Calculated properties

At the DFT (PBEsol) level, Hg substituting for Cd (site 4 of 4) in Cd4Zn4SSe7 (space group Pm) (1 in 8) shows a substitution energy of 0.8 eV.